First-principles data

compound & space group & method & result \\
\hline
Fe3OF5 & Pm & r2SCAN+U shifted to the HSE06 gap & n(589 nm, E ⊥ ab) 1.74; index of refraction for a-polarized light (589 nm) 1.75; b-axis refractive index at 589 nm 1.98 \\
ErCo(CN)6·4H2O & Cmcm & r2SCAN+rVV10 shifted to the HSE06 gap & index of refraction for a-polarized light (589 nm) 1.67; b-axis refractive index at 589 nm 1.66; refractive index along the c axis at 589 nm 1.66 \\
AgCdVO4 & Pnma & r2SCAN shifted to the HSE06 gap & index of refraction for a-polarized light (589 nm) 2.15; b-axis refractive index at 589 nm 2.29; refractive index along the c axis at 589 nm 2.21 \\
Sc7BBr12 & R-3 & r2SCAN+rVV10 shifted to the HSE06 gap & ordinary refractive index at 589 nm 3.26; refractive index along the c axis at 589 nm 2.05 \\
Na3Sr2NpO6 & C2/m & r2SCAN shifted to the HSE06 gap & refractive index at 589 nm approximately along c* 1.77; principal refractive index at 589 nm (5° from a) 1.83; b-axis refractive index at 589 nm 1.84 \\
Cs2TlScBr6 & R-3 & r2SCAN+rVV10 shifted to the HSE06 gap & ordinary refractive index at 589 nm 1.94; refractive index along the c axis at 589 nm 1.91 \\
V(SH)S & P21/m & r2SCAN+rVV10 shifted to the HSE06 gap & n(589 nm, E ⊥ ab) 2.59; b-axis refractive index at 589 nm 3.97; index of refraction for a-polarized light (589 nm) 3.94 \\
mariinskite (BeCr2O4) & - & r2SCAN+U shifted to the HSE06 gap & index of refraction for a-polarized light (589 nm) 2.11; b-axis refractive index at 589 nm 2.13; refractive index along the c axis at 589 nm 2.09 \\
Ta3SeI7 & P63mc & r2SCAN+rVV10 shifted to the HSE06 gap & ordinary refractive index at 589 nm 3.00; refractive index along the c axis at 589 nm 2.48 \\
AgBi(SeO4)2 & I-4 & r2SCAN shifted to the HSE06 gap+SOC & ordinary refractive index at 589 nm 2.20; refractive index along the c axis at 589 nm 2.19 \\
Mg2Ge3O8 & C2/m & r2SCAN shifted to the HSE06 gap & refractive index n at 589 nm for polarisation normal to (100) 1.77; b-axis refractive index at 589 nm 1.82; refractive index along the c axis at 589 nm 1.82 \\
Rb2SnO2 & P212121 & r2SCAN shifted to the HSE06 gap & index of refraction for a-polarized light (589 nm) 1.98; b-axis refractive index at 589 nm 2.07; refractive index along the c axis at 589 nm 1.98 \\
VSbO4 & Pnna & r2SCAN shifted to the HSE06 gap & index of refraction for a-polarized light (589 nm) 2.59; b-axis refractive index at 589 nm 2.76; refractive index along the c axis at 589 nm 2.76 \\
GdAgTe2 & P-421m & r2SCAN+rVV10 shifted to the HSE06 gap & ordinary refractive index at 589 nm 3.91; refractive index along the c axis at 589 nm 3.83 \\
BaEuI2F2 & P4mm & r2SCAN+rVV10 shifted to the HSE06 gap & ordinary refractive index at 589 nm 1.92; refractive index along the c axis at 589 nm 1.89 \\
C2H6Br2S & P21/c & r2SCAN+rVV10 shifted to the HSE06 gap & RI at 589 nm (almost normal to the bc plane) 1.73; index of refraction at 589 nm for light polarized 9° from the c-axis 2.33; b-axis refractive index at 589 nm 2.34 \\
Ca7MnN6 & Pbcn & r2SCAN shifted to the HSE06 gap & index of refraction for a-polarized light (589 nm) 2.56; b-axis refractive index at 589 nm 2.57; refractive index along the c axis at 589 nm 2.40 \\
Mg2RhH5 & P4/nmm & r2SCAN shifted to the HSE06 gap & ordinary refractive index at 589 nm 2.65; refractive index along the c axis at 589 nm 3.23 \\
Cs4Sn2Te7 & C2/c & r2SCAN+rVV10 shifted to the HSE06 gap & b-axis refractive index at 589 nm 2.86; refractive index along the c axis at 589 nm 2.92; refractive index n at 589 nm for polarisation normal to (100) 3.38 \\
RhClF8 & P-1 & r2SCAN+rVV10 shifted to the HSE06 gap & refractive index at 589 nm for light polarized at 15° to b 1.75; principal refractive index at 589 nm (24° from a) 1.92; index of refraction at 589 nm for light polarized 9° from the c-axis 2.02 \\
C15H13BrN2O & P21 & r2SCAN+rVV10 shifted to the HSE06 gap & b-axis refractive index at 589 nm 1.74; refractive index n at 589 nm for polarisation normal to (100) 1.85; refractive index along the c axis at 589 nm 1.96 \\
C18H6Mn3O12 & P21/c & r2SCAN+rVV10 shifted to the HSE06 gap & b-axis refractive index at 589 nm 1.68; index of refraction at 589 nm for light polarized 13° from the c-axis 1.94; principal refractive index at 589 nm (22° from a) 2.02 \\
Li3AuO2 & P42/mnm & r2SCAN shifted to the HSE06 gap & ordinary refractive index at 589 nm 2.13; refractive index along the c axis at 589 nm 2.08 \\
USnCl6 & P-31c & r2SCAN+U shifted to the HSE06 gap & ordinary refractive index at 589 nm 2.00; refractive index along the c axis at 589 nm 2.02 \\